{"compound": "wurtzite Al0.75Sc0.25N with In on 16.7% of the cation sites", "system": "stress-free, one quasi-random Al28Sc12In8N48 cell", "method": "r2SCAN+rVV10", "effective coordination number of N": 3.7, "mean bond length of N [Å]": 1.962}
{"compound": "Ca-Ta co-doped wurtzite AlN with 25% Ca and 12.5% Ta on the cation sites", "system": "fully relaxed Al30Ca12Ta6N48 supercell, one special quasi-random structure", "method": "r2SCAN+rVV10", "effective coordination number of N": 3.3, "mean bond length of N [Å]": 1.940}
{"compound": "zinc blende Ga0.75Sc0.25N doped with 12.5% In on the cation sites", "system": "fully relaxed Ga30Sc12In6N48 supercell, one special quasi-random structure", "method": "r2SCAN+rVV10", "effective coordination number of N": 3.9, "mean bond length of N [Å]": 2.002}
{"compound": "Nb/N co-substituted tetragonal HfO2 of space group P42/nmc, with Nb on 6.25% of cation sites and N on 3.12% of anion sites", "system": "fully relaxed Hf30Nb2O62N2 supercell, one special quasi-random structure", "method": "r2SCAN+rVV10", "effective coordination number of N": 2.5, "mean bond length of N [Å]": 2.012}
{"compound": "rock salt-type GaN:Mg,Si (4.17% Mg, 4.17% Si, relative to all cations)", "system": "fully relaxed Ga44Mg2Si2N48 supercell, one special quasi-random structure", "method": "r2SCAN+rVV10", "effective coordination number of N": 5.9, "mean bond length of N [Å]": 2.094}
{"compound": "(Zn, Ti) co-doped layered hexagonal GaN with 8.33% Zn and 8.33% Ti on the cation sites, layers held flat", "system": "fully relaxed Ga40Zn4Ti4N48 supercell, one special quasi-random structure", "method": "r2SCAN+rVV10", "effective coordination number of N": 3.6, "mean bond length of N [Å]": 1.952}
{"compound": "Si-doped wurtzite Al0.67Sc0.33N with Si on 6.25% of cation sites and charge-compensating vacancies on 2.08% of cation sites", "system": "fully relaxed Al28Sc16Si3N48 supercell, one special quasi-random structure", "method": "r2SCAN+rVV10", "effective coordination number of N": 3.6, "mean bond length of N [Å]": 1.925}
{"compound": "Zr-doped wurtzite Al0.75Sc0.25N with Zr on 6.25% of cation sites and charge-compensating vacancies on 2.08% of cation sites", "system": "fully relaxed Al32Sc12Zr3N48 supercell, one special quasi-random structure", "method": "r2SCAN+rVV10", "effective coordination number of N": 3.7, "mean bond length of N [Å]": 1.943}